DFT results

1. Pb8SSe7 (Pmmm): AM05 computed largest energy gap near the Fermi level 0.334 eV, computed highest occupied to lowest unoccupied eigenvalue gap 0.334 eV
2. Ge8S3Se5 (Pm), Sb substituting for S (site 2 of 3), 1 in 6: DFT-r2SCAN (remark: doubtful: it includes the strain energy of another functional's geometry) ΔE_sub 1.41 eV